Calculated properties

| crystal | space group | case | method | remark | γ_surf [J/m2] |
|---|---|---|---|---|---|
| Ti2C | Pnma | (100) surface, 14.9 Å film | DFT-PBEsol | - | 2.91 |
| TaRu2In(110) | P4/mmm, #123 | 6.7 Å thick film | DFT-PBEsol | - | 2.25 |
| Pb3Sn2Se5 | R-3m | (11-20) surface, 6.4 Å film | DFT-PBEsol | - | 0.54 |
| MgPd3Au3 | P63/m | (0001) surface, 9.3 Å film | DFT-HSE06 | doubtful: it includes the strain energy of another functional's geometry | 1.01 |
| Nb2W2Mo(010) | Fmm2, #42 | 4.5 Å thick film | DFT-r2SCAN | - | 2.88 |
| Ru2CuAl3(001) | Pmma, #51 | 12.6 Å thick film | PET-OMAD-S (machine-learned potential) | - | 1.40 |
| WCr(110) | Pm-3m, #221 | 4.2 Å thick film | DFT-r2SCAN | - | 3.39 |
| Ti4InSiC2(11-20) | P-6m2, #187 | 7.7 Å thick film | SevenNet-0 (machine-learned potential) | - | 1.92 |
| MgInSnBi | P4mm | (110) surface, 12.2 Å film | PET-MAD-S 1.6 (machine-learned potential) | - | 0.37 |
| MgYAuAg | F-43m | (110) surface, 9.7 Å film | DFT-PBEsol | - | 1.09 |
| Sc5In2Al(100) | I4/mmm, #139 | 11.1 Å thick film | DFT-r2SCAN | - | 1.17 |
| Zn2SeTe | I-42d | (110) surface, 10.4 Å film | N12-SX | doubtful: it includes the strain energy of another functional's geometry | 0.29 |
| LaNi9In2 | P4/mbm | (100) surface, 12.3 Å film | optPBE-vdW | doubtful: it includes the strain energy of another functional's geometry | 1.68 |
| ThPtIn | P-62m | (10-10) surface, 6.5 Å film | DFT-r2SCAN | - | 1.51 |
| Ta3Ru(110) | Fm-3m, #225 | 9.0 Å thick film | DFT-HSE06 | doubtful: it includes the strain energy of another functional's geometry | 2.82 |
| MgZrZn2(110) | Fm-3m, #225 | 16.1 Å thick film | DFT-r2SCAN | - | 1.28 |
| Hf4GaSnN2(11-20) | P-6m2, #187 | 6.4 Å thick film | r2SCAN+SOC | doubtful: it includes the strain energy of another functional's geometry | 1.73 |
| Sc4InC2S | P-6m2 | (11-20) surface, 6.7 Å film | DFT-PBEsol | - | 1.57 |
| ScAsSe | Pnma | (001) surface, 4.5 Å film | r2SCAN+D3(BJ)-ATM | - | 0.55 |
| FeCo3Ge | Cmcm | (110) surface, 7.6 Å film | DFT-r2SCAN | - | 2.17 |
| Cu5Al2Si(100) | I4/mmm, #139 | 5.6 Å thick film | DFT-PBEsol | - | 1.43 |
| CaZrP | P4/nmm | (100) surface, 18.5 Å film | DFT-r2SCAN | - | 1.27 |
| V2Mo3Cr4(10-10) | P-3m1, #164 | 7.3 Å thick film | DFT (LDA) | doubtful: it includes the strain energy of another functional's geometry | 3.68 |
| Ru2Co3(110) | Immm, #71 | 8.4 Å thick film | DFT-r2SCAN | - | 2.30 |
| BaYAg2(110) | P4/mmm, #123 | 8.0 Å thick film | DFT-PBEsol | - | 0.73 |
| NbRhSb(110) | F-43m, #216 | 10.9 Å thick film | MACE-MPA-0 (machine-learned potential) | - | 1.38 |
| florenskyite (TiFeP) | - | (001) slab, 13.4 Å thick film | DFT-PBEsol | - | 2.99 |
| MgZn2Se2Te(010) | Cm, #8 | 8.3 Å thick film | DFT-r2SCAN | - | 0.40 |
| YHfN2(11-20) | R-3m, #166 | 8.2 Å thick film | DFT-HSE06 | doubtful: it includes the strain energy of another functional's geometry | 2.66 |
| ordered AlP0.5Sb0.5(11-20) | R3m, #160 | 6.2 Å thick film | DFT-PBEsol | - | 0.71 |
| MgZn2S2Se(100) | Imm2, #44 | 9.7 Å thick film | DFT-PBEsol | - | 0.48 |
| SrMgPt2Zn(100) | I-4m2, #119 | 8.3 Å thick film | r2SCAN+SOC | doubtful: it includes the strain energy of another functional's geometry | 1.11 |